Simulation summary

At the HSE06 on r2SCAN geometries level, a Zn atom (bonded to 4 O; 3.59 Å from the defect) at an O vacancy holding two H (charge +2; as one H on metal and a hydroxyl; the missing O was bonded to 2 In and 1 Ga; nearest metals Ga at 1.8 Å, In at 2.4 Å, Zn at 2.9 Å, In at 3.0 Å and In at 3.7 Å) in amorphous InGaZnO4 cooled from the melt at 270 K/ps (remark: such values missed their lab check; a learned potential made the glass) shows an electric quadrupole interaction constant C_Q(⁶⁷Zn) of 24.1 MHz.
At the RPBE + dilute-defect thermodynamics level, Al3Li (space group Pm-3m) (Li-rich by 0.2 at.%) (remark: the same calculation in r2SCAN missed its lab check on diffusion in compounds; a lower path may exist) shows an Ea,eff(V_Li, 300 °C), formation plus migration of 1.75 eV.